First-principles data

Within vdW-DF-cx, a (100) thin film of ordered Sc0.5In0.5N (about 10 Å thick ({110} on the underlying cubic axes)) is found to have a theoretical electronic band gap of 0.00 eV.

As measured, bulk Sn3N4 (γ, spinel, Fd-3m) has a band gap of 1.6 eV (direct, approximate). a beta-tin nitride(0001) slab (6.9 Å film) was studied in HSEsol, where its theoretical electronic band gap equals 1.16 eV.

In experiments on Mg0.5Zn0.5O (alloy), the band gap is 4.5 eV (film, metastable solid solution). Within PBE0@PBE, an ordered Mg0.5Zn0.5O(11-20) slab (space group R-3m, No. 166) (4.6 Å film) is found to have a theoretical electronic band gap of 2.60 eV.

A (010) thin film of TiRuO4 (about 13 Å thick ({110} on the underlying tetragonal axes), with Se for the outermost O) was studied in WC, where its theoretical electronic band gap equals 0.00 eV.